{"formula": "AgGeTeO6", "sg": "C2, No. 5", "xc": "r²SCAN", "ΔEf [eV atom⁻¹]": -1.08}
{"formula": "BaAg2GeS4", "sg": "I-42m", "xc": "r²SCAN", "net magnetization [μ_B/atom]": 0.00}
{"formula": "Ni5Pt3O12", "sg": "R3c, No. 161", "xc": "r2SCAN+U", "G-modulus [GPa]": 88, "elastic modulus (E) [GPa]": 232}
{"formula": "Lu6Hf3N10", "sg": "C2/m, No. 12", "xc": "r²SCAN", "computed electronic band gap [eV]": 0.79}
{"formula": "Cu3PTe4", "sg": "I-42m", "xc": "r2SCAN+rVV10", "G-modulus [GPa]": 26, "elastic modulus (E) [GPa]": 68}
{"formula": "Ni3CoTe8", "sg": "P-3m1, No. 164", "xc": "r2SCAN+rVV10", "ΔEf [eV atom⁻¹]": -0.23}
{"formula": "SrCa3Lu8O16", "sg": "Pmn21, No. 31", "xc": "r²SCAN", "net magnetization [μ_B/atom]": 0.00}
{"formula": "MoB2O6", "sg": "Pmn21", "xc": "r2SCAN+U", "density ρ [g/cc]": 2.99, "formation energy with respect to competing phases [meV/atom]": 60}
{"formula": "CaZn2N2", "sg": "P-3m1, No. 164", "xc": "r²SCAN", "net magnetization [μ_B/atom]": 0.00}
{"formula": "Ra2ZnTeO6", "sg": "Fm-3m", "xc": "DD-r2SCANH with spin-orbit coupling", "computed electronic band gap [eV]": 3.11}
{"formula": "thallium(I) sulfide (Tl2S)", "sg": "P63/mmc, No. 194", "xc": "r²SCAN", "density ρ [g/cc]": 7.69, "formation energy with respect to competing phases [meV/atom]": 10, "atomisation energy per atom [eV atom⁻¹]": 2.80, "measured": "Tl2S (R-3): density = 8 g/cm³ (288 to 298 K), cohesive energy = 2.52 eV per atom (heats of formation)"}
{"formula": "Ba16Hf8S35", "sg": "C2, No. 5", "xc": "r2SCAN+rVV10", "ΔEf [eV atom⁻¹]": -2.13}
{"formula": "Sr2BiBr", "sg": "I41/amd, No. 141", "xc": "r2SCAN+rVV10", "ΔEf [eV atom⁻¹]": -1.63}
{"formula": "Sr4AcAsSe4", "sg": "P21/m, No. 11", "xc": "r2SCAN+rVV10", "bulk modulus [GPa]": 50}
{"formula": "Mn3Co2As5", "sg": "P63/mmc, No. 194", "case": "(10-10) facet", "xc": "r²SCAN", "vacuum work function [eV]": 4.98}
{"formula": "Ba3Sr9Bi4I4Br8", "sg": "C2", "xc": "HSE06", "computed electronic band gap [eV]": 2.06}
{"formula": "Na5WSbSe8", "sg": "C2, No. 5", "case": "(021) facet", "xc": "r2SCAN+rVV10", "E_surf [J m-2]": 0.26}
{"formula": "YbAgGa2", "sg": "Pnma", "case": "(210) surface", "xc": "r²SCAN", "non-dissociative H2 adsorption energy with the r2SCAN functional [eV]": -0.18}
{"formula": "Na3VO4", "sg": "Pnma", "xc": "HSE06", "computed lowest direct bandgap [eV]": 5.65}
{"formula": "gallium(II) sulfide (GaS)", "sg": "R-3m, No. 166", "case": "(0001) facet", "xc": "r²SCAN", "ionization potential [eV]": 6.18, "measured": "GaS (P63/mmc): ionisation energy = 6.5 eV"}
{"formula": "Co3SbTe2", "sg": "Cmcm, No. 63", "xc": "r²SCAN", "G-modulus [GPa]": 47, "elastic modulus (E) [GPa]": 121}
{"formula": "PtCuSi2", "sg": "P21/m, No. 11", "xc": "r²SCAN", "density ρ [g/cc]": 9.15, "formation energy with respect to competing phases [meV/atom]": 74, "atomisation energy per atom [eV atom⁻¹]": 5.02, "N(EF) [per eV per atom]": 0.25}
{"formula": "InGa3Se5", "sg": "I212121", "xc": "r2SCAN+rVV10", "net magnetization [μ_B/atom]": 0.00}
{"formula": "KNaHgTe", "sg": "F-43m, No. 216", "xc": "G0W0 with spin-orbit coupling", "computed electronic band gap [eV]": 2.25}